| Formula | Space group | Method | Compression modulus [GPa] |
|---|---|---|---|
| MgCdZn2 | Cmmm | MACE-MPA-0 (machine-learned potential) | 44 |
| Ag2CuAl | P4mm | PBEsol | 125 |
| CaScS2 | P4/mmm | PBEsol | 82 |
| AgZn3InO5 | P1 | MACE-MPA-0 (machine-learned potential) | 104 |
| Rh2PdAuNi4Ge4 | I4mm | MACE-MPA-0 (machine-learned potential) | 163 |
| CsAsSTe | R3m | LDA | 42 |
| Cu5InTe | P4/mmm | PBEsol | 107 |
| VCuAl | P4/nmm | PBEsol | 152 |
| InAsO4 | I-4 | PBEsol | 15 |
| RbSnP | R3m | PET-MAD-S 1.6 (machine-learned potential) | 33 |
| Ta5Mo | Cmmm | EAM (force field) | 200 |
| Sc3GeTe2 | Immm | PBEsol | 73 |
| LaHf2Ni | P4/mmm | PET-OMat-S (machine-learned potential) | 75 |
| Nb4B2SnP | P-6m2 | SevenNet-l3i5 (machine-learned potential) | 154 |
| ZrPdGe | P-6m2 | PET-OMat-S (machine-learned potential) | 141 |
| Mg2NbPd2Au | I4/mmm | PBEsol | 129 |
| Ba2SrAl2As4 | C2/m | PBEsol | 42 |
| Ca2H2BrI | P4mm | PBEsol | 20 |
| Ba2Zn2SiSn | P-6m2 | MACE-MPA-0 (machine-learned potential) | 39 |
| TaHf2S2Se4 | P3m1 | rVV10 | 39 |
| PbWO3 | Pm-3m | HSE12 | 229 |
| Sc2CrN3 | C2/m | PBEsol | 220 |
| Ge4SSeTe2 | R3m | PET-OMat-S (machine-learned potential) | 33 |
| Zr3TaC | Pm-3m | SevenNet-l3i5 (machine-learned potential) | 140 |
| KBrCl2 | R-3m | LDA | 23 |
| Ca2DyO3 | P-3m1 | MACE-MPA-0 (machine-learned potential) | 106 |
| Ga6N2P2SbAs | P1 | MACE-MPA-0 (machine-learned potential) | 65 |
| In5As4Sb | R3m | LDA | 56 |
| TaNb2Si3C6 | P3m1 | PBEsol | 205 |
| CaMgScWO6 | Cm | SevenNet-l3i5 (machine-learned potential) | 151 |
| NiGe2 | Fm-3m | LDA | 127 |
| CuCdI3 | C2/m | r²SCAN+D3(BJ) | 21 |